First-principles data

PET-OMAD-S (machine-learned potential) gives Na4K3CsSe4 [P-43m] (remark: doubtful: the cell and its end members may not have kept one structure) a ΔE_mix vs. F-43m KNaSe and F-43m CsNaSe of 6.726 meV atom⁻¹.